Simulation summary

a-As–Te–Se (40 at.% As, 42 at.% Te and 18 at.% Se)
functional: r²SCAN
remark: a learned potential made the glass
static relative permittivity ε_r: 17.8